We ran r²SCAN+rVV10//PBE0-D3(BJ) on the gas-phase reaction cyclo[C(CH2CH3)CH2CH2CH2CH2CH] → cyclo[C(CH2CH3)CHCH2CH2CHCH] + H2 (remark: the same calculation in ωB97M-V missed its lab check on main-group barriers) and found that its Eyring activation enthalpy at 298 K (single step) is 233.8 kJ mol⁻¹.

When the gas-phase reaction GaH2(SiH3) → GaH + SiH4 is calculated with ωB97M-V//PBE0-D3(BJ) (remark: not checked against measurements), the one-step enthalpy of the transition state relative to the reactants at 298 K is 153.3 kJ mol⁻¹, the ΔG‡ (298 K, 1 bar), one step is 158 kJ mol⁻¹, the ΔG‡ (500 K, 1 bar), one step is 162 kJ mol⁻¹ and the ΔG‡ (700 K, 1 bar), one step is 166 kJ mol⁻¹.

We ran PW6B95-D3(BJ)//ωB97X-D3(BJ) on the gas-phase ligand exchange Ru(C2H5)Cp(CO)2 + SiCl4 → RuCpCl(CO)2 + SiCl3CH2CH3 (remark: not checked against measurements; part of the path wasn't followed, so the barrier may be higher) and found that its enthalpy of the singlet transition state relative to the separated reactants at 298 K is 133.8 kJ mol⁻¹.

We ran PBE0-D3(BJ) on the gas-phase reaction Ta(NMe2)5 + NH3 → Ta(NH2)(NMe2)4 + HNMe2 (remark: not checked against measurements; the barrier from the reactants' complex may be much higher) and found that its single-step enthalpy of the transition state relative to separated reactants at 298 K is 15.8 kJ mol⁻¹ and its single-step activation entropy from isolated reactants at T = 298 K, p = 1 bar is -170 J/(mol K).

When the gas-phase reaction Hf(MeCp)2Me(OMe) + NH3 → Hf(MeCp)2Me(NH2) + MeOH is calculated with CCSD(T)//ωB97M-V (remark: not checked against measurements; the barrier from the reactants' complex may be much higher), the single-step enthalpy of the transition state relative to separated reactants at 298 K is 75.3 kJ mol⁻¹.

When the gas-phase reaction SiH2F2 → SiF2 + H2 is calculated with PBE0-D3(BJ) (remark: the same calculation in ωB97M-V missed its lab check on main-group barriers), the Eyring activation enthalpy at 298 K (single step) is 341.4 kJ mol⁻¹ and the Eyring activation entropy at 298 K and 1 bar (single step) is 7 J/(mol K).

When the gas-phase reaction ZrCl4 + H2O2 → Zr(OOH)Cl3 + HCl is calculated with PW6B95-D3(BJ)//ωB97X-D3(BJ) (remark: the same calculation in ωB97M-V missed its lab check on activation energies; the saddle lies below the separated products), the enthalpy of the singlet transition state relative to the separated reactants at 298 K is 1.4 kJ mol⁻¹.

When the gas-phase reaction MoOCl4 + SiF(OH)(OSiH3)2 → MoO(OSiF(OSiH3)2)Cl3 + HCl (second reactant: a molecular model of a silanol beside a fluoride; surface modeled: silica) is calculated with r²SCAN-D4//ωB97X-D3(BJ) (remark: not checked against measurements), the enthalpy of the singlet transition state relative to the separated reactants at 298 K is 3.4 kJ mol⁻¹.